Computed values

At the LAK + Landauer transport level, the bcc-Mo Σ11[1-10](113) STGB with Si impurities (occupying Mo lattice sites, 3.04 solutes per nm²) (remark: the same calculation in r2SCAN missed its lab check on pure metals' clean boundaries; may not be converged) shows a specific resistance added to the clean boundary's of 0.291 fΩ m², a specific resistance of 1.20 fΩ m², a mean electron reflection probability of 58.6 % and a Landauer conductance per area of 0.4876 ×10¹⁵ S/m².